DFT results

transition-state theory on r2SCAN+rVV10 predicts that the reaction O-H* + Mo(C6H6)2 → O-Mo(C6H6)(C6H6·H)* at a full inhibitor layer of bis(dimethylamino)dimethylsilane (bound by SiMe2(NMe2)2 + H* → SiC4H12N* + C2H7N; 2.1 per nm²) on non-crystalline SiO₂ with 4.1 surface OH groups per square nanometer (1.45 nm² periodic slab, gas held at 10 Pa) (remark: not checked against measurements; a structure isn't fully relaxed; one patch of a glass that a learned potential made; the product can fall back, so it assumes a further step that takes 1 s; the slab has a lower form; with estimated vibrations) has a log10 of the site-normalised net rate (s⁻¹) at 150 °C, parallel reactions not considered of -26.9, a log10 of the site-normalised net rate (s⁻¹) at 250 °C, parallel reactions not considered of -24.5 and a log10 of the site-normalised net rate (s⁻¹) at 350 °C, parallel reactions not considered of -22.8.
transition-state theory on r2SCAN+rVV10 gives the reaction [C2H3O2]* + Ru(EtCp)2 → EtCp* + [C2H3O2]Ru(EtCp)* (Ru(EtCp)2 = bis(ethylcyclopentadienyl)ruthenium) at a full inhibitor layer of acetic acid (bound by AcOH → C2H3O2* + ½ H2; 7.4 per nm²), less one molecule per cell, on clean (110) surface of tungsten (1.48 nm² periodic slab, gas held at 10 Pa) (remark: not checked against measurements; from a constrained structure, not a true saddle; the final products' energy is unknown; with estimated vibrations) a log10 of the site-normalised net rate (s⁻¹) at 150 °C, parallel reactions not considered of -74.4, a log10 of the site-normalised net rate (s⁻¹) at 250 °C, parallel reactions not considered of -60.5 and a log10 of the site-normalised net rate (s⁻¹) at 350 °C, parallel reactions not considered of -51.1.
transition-state theory on r2SCAN+rVV10 gives the reaction Ru(tmm)(CO)3 → Ru(tmm)(CO)3* (between the inhibitors; Ru(tmm)(CO)3 = tricarbonyl(trimethylenemethane)ruthenium) at a full inhibitor layer of (dimethylamino)trimethylsilane (bound by SiMe3(NMe2) → SiC5H14N* + ½ H2; 2.0 per nm²) on clean (110) surface of molybdenum (1.54 nm² periodic slab, gas held at 10 Pa) (remark: not checked against measurements; from a constrained structure, not a true saddle; its electronic state is in doubt; the inhibitors move aside, over an unknown barrier; the top may be a constrained point on the way into the layer; with estimated vibrations) a log10 of the site-normalised net rate (s⁻¹) at 150 °C, parallel reactions not considered of -3.6, a log10 of the site-normalised net rate (s⁻¹) at 250 °C, parallel reactions not considered of -3.3 and a log10 of the site-normalised net rate (s⁻¹) at 350 °C, parallel reactions not considered of -3.1.
transition-state theory on r2SCAN+rVV10 gives the reaction O-H* + Hf(OtBu)4 → O-Hf(OtBu)3* + tBuOH (Hf(OtBu)4 = tetrakis(tert-butoxo)hafnium) on Cu₂O(100) with a bridging OH density of 5.6 nm⁻², as a model of the native oxide on Cu (1.43 nm² periodic slab, gas held at 10 Pa) (remark: this method missed its lab check on sticking probabilities; crowded by its periodic images; includes a rearrangement of the surface) a log10 of the site-normalised net rate (s⁻¹) at 150 °C, parallel reactions not considered of 4.1, a log10 of the site-normalised net rate (s⁻¹) at 250 °C, parallel reactions not considered of 4.0, a log10 of the site-normalised net rate (s⁻¹) at 350 °C, parallel reactions not considered of 3.1 and a log10 of the site-normalised net rate (s⁻¹) at 450 °C, parallel reactions not considered of 1.9.